Computed values

Within r²SCAN+rVV10, Reuss's bound at 300 K, K3BaSbTe (Pmmn, orthorhombic) is found to have a Reuss bulk modulus at 300 K by r2SCAN with dispersion forces of 18.7 GPa.